## W substituting for Al at the Σ5 (310)[001] symmetric tilt grain boundary in θ-CuAl2, 1.1 solute atoms per nm²
PBEsol results
remark: not checked against measurements; may include another fault beside the boundary
segregation energy from the same sort of site in bulk CuAl2 (negative if bound) (most stable site): -0.51 eV